Within DFT (r2SCAN), the (10-10) surface plane of hexagonal CsCdBr3 (6.6 Å thick layer) is found to have an electron affinity of 2.2 eV.
The (110) surface plane of B3 AlP (9.7 Å thick layer) was studied in DFT (r2SCAN), where its electron affinity equals 4.6 eV.
A freestanding sheet of PbSnI6 in No. 146 (number of layers: 2) was studied in PBE+D3, where its electron affinity equals 5.5 eV.
The (010) surface of TaNbO5 in P21/m (5.7 Å film) was studied in HSE06@PBE, where its electron affinity equals 3.0 eV.
The (110) surface plane of SrCaPCl in No. 123 (9.1 Å thick layer) was studied in hybrid DFT (HSE06), where its electron affinity equals 2.1 eV.
A freestanding sheet of 14H-CdI2 in No. 156 (1L nanosheet) was studied in DFT (LDA), where its electron affinity equals 4.2 eV.
The (110) surface plane of zincblende CuBr (3.9 Å thick layer) was studied in revPBE+U, where its electron affinity equals 2.9 eV.
The (100) surface plane of polar orthorhombic ZrO2 (10.5 Å thick layer) was studied in rSCAN (remark: doubtful: a label or description may not fit the structure that was computed), where its electron affinity equals 3.7 eV. When ZrO2 (phase not stated) is measured, the electron affinity is 2.4 eV.
Within DFT (PBE), the (010) surface plane of HfZrO4 in No. 59 (5.4 Å thick layer) is found to have an electron affinity of 2.2 eV.
The (100) surface plane of YSc2InN4 in No. 119 (9.3 Å thick layer) was studied in DFT (r2SCAN), where its electron affinity equals 2.5 eV.
The (11-20) surface of PbSnSeTe in R3m (4.4 Å film) was studied in DFT (LDA), where its electron affinity equals 3.9 eV.
A freestanding sheet of NiPO3 in No. 12 (1L nanosheet) was studied in rev-vdW-DF2 (remark: not the ground state), where its electron affinity equals 6.6 eV.